## tetragonal ZrVCu2Pb4 [P4mm, no. 99]
GGA-PBEsol results
net magnetization: 0.30 μB per atom